DFT results

Compound & Space group & Method & Remark & ΔE_f [eV/atom] \\
\hline
ScAl2In3N6 & C2/m & vdW-DF2 & doubtful: it includes the strain energy of another functional's geometry & -0.5 \\